First-principles data

Task: estimate the r²SCAN+rVV10 result for a film of body-centered cubic Nb(111) on cubic Na2Se(111).
Answer: shortest interatomic distance across the interface 2.73 Å and interface dipole (ID) 2.23 eV

Q: What does r²SCAN+rVV10 with HSE06 band edges give for wurtzite-stannite Cu2CdSiSe4(010) on top of cubic Si(111)?
A: The valence band step from Si to Cu2CdSiSe4 is -0.888 eV and the conduction band step from Si to Cu2CdSiSe4 is -0.430 eV.

Task: estimate the r²SCAN+rVV10 result for a film of orthorhombic CaTiO3(010) on orthorhombic perovskite CaMnO3(010).
Answer: W_sep 3.55 J m⁻², shortest interatomic distance across the interface 1.88 Å and interface dipole (ID) -3.34 eV

Task: estimate the an estimate of the branch point (r²SCAN) result for CaGa2Sb2O7 (space group R32).
Answer: branch-point energy relative to the valence band maximum 1.97 eV

Task: estimate the r²SCAN+rVV10 result for a film of tetragonal BaCu2O2(001) on cubic BaSnO3(100).
Answer: W_sep 2.57 J m⁻², shortest interatomic distance across the interface 2.00 Å and interface dipole (ID) -0.846 eV

Q: What does r²SCAN+rVV10 with HSE06 band edges give for Sb2Te3/MoS2 bilayer (remark: this method failed a lab check: barrier for holes)?
A: The valence band step from Sb2Te3 to MoS2 is -0.976 eV.

Task: estimate the r²SCAN+rVV10 result for P42/mnm MgF2(100) on I4/mmm Sr4P2O(101).
Answer: W_sep 0.819 J m⁻², shortest interatomic distance across the interface 2.39 Å and interface dipole (ID) 2.34 eV

Q: What does r²SCAN+rVV10 give for a film of 3C-Ag(100) on cubic FeSi(100) (remark: this method failed a lab check: work of separation)?
A: The W_sep is 2.25 J m⁻².

Task: estimate the r2SCAN result for an amorphous Al0.9Sn0.1O1.55 gate dielectric on GaN (remark: a learned potential made the glass).
Answer: gate insulator density ρ_ins 3.28 g/cm3 and electronic contribution to the insulator's dielectric constant 2.75

Q: What does r2SCAN give for Mn5Ge3 (space group P63/mcm)?
A: The shear modulus is 61 GPa and the elastic modulus (E) is 153 GPa.

Q: What does HSE06 with spin–orbit coupling give for the interface of Zn0.1875Cd0.8125S0.625Se0.375 with HgxZn1−xSe (x = 0.3125), coherently strained to (110)-oriented Zn0.3125Cd0.6875Se?
A: The conduction band step from Zn0.1875Cd0.8125S0.625Se0.375 to Hg0.3125Zn0.6875Se is -0.250 eV, the valence band step from Hg0.3125Zn0.6875Se to Zn0.1875Cd0.8125S0.625Se0.375 is -0.475 eV, the calculated band gap Eg of Zn0.1875Cd0.8125S0.625Se0.375 is 1.77 eV and the calculated band gap Eg of Hg0.3125Zn0.6875Se is 1.04 eV.

Q: What does r²SCAN+rVV10 give for Ni(001) in contact with lithium niobate-type LiNbO3(11−20)?
A: The interfacial distance is 1.56 Å.

Q: What does r²SCAN+rVV10 give for a film of tetragonal Ta2Se(001) on tetragonal HgCdTe2(001) [zincblende (100)]?
A: The shortest interatomic distance across the interface is 3.11 Å and the interface dipole (ID) is -0.466 eV.

Task: estimate the r²SCAN+rVV10 result for a film of cubic Sc3InN(100) on tetragonal Ba2HfS4(001).
Answer: shortest interatomic distance across the interface 2.60 Å and interface dipole (ID) 1.27 eV

Q: What does r²SCAN+rVV10 with HSE06 band edges give for triclinic HfZrO4(001) [baddeleyite (001)] on top of orthorhombic Ta3I7(001)?
A: The valence band step from Ta3I7 to HfZrO4 is -2.01 eV and the conduction band step from Ta3I7 to HfZrO4 is 2.11 eV.

Q: What does r²SCAN+rVV10 give for a film of TiSi2(010) (Fddd) on t-HfO2(001) (remark: this method failed a lab check: work of separation)?
A: The W_sep is 1.38 J m⁻².

Q: What does r²SCAN+rVV10 with HSE06 band edges give for rhombohedral Sb2Te3(0001) on top of cubic ZnS(110)?
A: The valence band step from ZnS to Sb2Te3 is 1.63 eV and the conduction band step from ZnS to Sb2Te3 is -1.56 eV.

Task: estimate the r²SCAN+rVV10 with HSE06 band edges result for a tetragonal CuAl2(110) contact to trigonal SiO2(01-11) (remark: this method failed a lab check: a barrier's change between two metals on one substrate).
Answer: Ec − EF at the interface 3.02 eV and EF − Ev at the interface 4.85 eV

Task: estimate the r²SCAN+rVV10 result for the Rh(111)–monolayer α-In2Se3 (tetrahedral In down) interface.
Answer: unrelaxed work of adhesion 1.21 J m⁻², interlayer distance 2.23 Å, WF of the contact 5.23 eV and vacuum-level shift ΔE_vac upon sheet adsorption 0.639 eV

Q: What does r²SCAN+rVV10 give for a film of tetragonal Pt2Si(112) on cubic SiGe(110), lattice match 2?
A: The shortest interatomic distance across the interface is 2.39 Å and the interface dipole (ID) is 0.434 eV.

Q: What does r²SCAN+rVV10 with HSE06 band edges give for Pnma YScO3(100) on I-42d ZnSiAs2(110)?
A: The valence band step from ZnSiAs2 to YScO3 is -3.19 eV and the conduction band step from ZnSiAs2 to YScO3 is 1.42 eV.

Task: estimate the r²SCAN+rVV10 result for a film of β-Li3Sb(110) on TiO2(110) (P42/mnm).
Answer: W_sep 1.60 J m⁻², shortest interatomic distance across the interface 1.85 Å and interface dipole (ID) -0.580 eV

Task: estimate the r²SCAN with HSE06 band edges result for Sc3Si5 on In2AsP(001) (remark: this method failed a lab check: a barrier's change between two contacts on one III–V crystal; this method failed a lab check: a barrier's change between two nitrides or other such compounds on Si or Ge).
Answer: Ec − EF at the interface -0.196 eV and EF − Ev at the interface 0.947 eV

Task: estimate the r²SCAN+rVV10 with HSE06 band edges result for MgBr2/WS2 bilayer (remark: this method failed a lab check: barrier for holes).
Answer: valence band step from MgBr2 to WS2 2.18 eV

Task: estimate the r²SCAN+rVV10 with HSE06 band edges result for a face-centered cubic Pt(110) contact to tetragonal SrAu2O4(110) (remark: this method failed a lab check: a barrier's change between two metals on one substrate).
Answer: Ec − EF at the interface 1.39 eV and EF − Ev at the interface 1.74 eV

Task: estimate the r²SCAN+rVV10 result for a film of hexagonal HfB2(10-11) on hexagonal BaAgSb(10-10) (remark: this method failed a lab check: work of separation).
Answer: W_sep 1.21 J m⁻²

Task: estimate the r²SCAN+rVV10 result for a film of hexagonal Mg(0001) on cubic InP(111)B (remark: this method failed a lab check: work of separation).
Answer: W_sep 1.47 J m⁻²

Task: estimate the r²SCAN+rVV10 with HSE06 band edges result for cubic MgS(100) on top of cubic InP(100).
Answer: valence band step from InP to MgS -1.54 eV and conduction band step from InP to MgS 0.911 eV

Q: What does r²SCAN+rVV10 give for a film of body-centered cubic Li(110) on monoclinic Cu6Sn5(001), lattice match 4?
A: The W_sep is 1.99 J m⁻², the shortest interatomic distance across the interface is 2.47 Å and the work function of Li minus that of Cu6Sn5 is -1.06 eV.

Task: estimate the r²SCAN+rVV10 with HSE06 band edges result for P42/mnm MoO2(100) on P4/nmm PrOI(001) (remark: this method failed a lab check: a barrier's change between two metals on one substrate; 4f levels left out).
Answer: Ec − EF at the interface 3.76 eV and EF − Ev at the interface 0.564 eV

Task: estimate the r2SCAN result for a (11-21)-oriented ZrNiAl surface (space group P-62m) (spin polarization neglected).
Answer: γ_surf 1.98 J m⁻²

Task: estimate the r²SCAN+rVV10 result for a film of body-centered cubic Nb(110) on body-centered cubic W(111), lattice match 4.
Answer: W_sep 4.72 J m⁻², shortest interatomic distance across the interface 2.52 Å and work function of Nb minus that of W 0.465 eV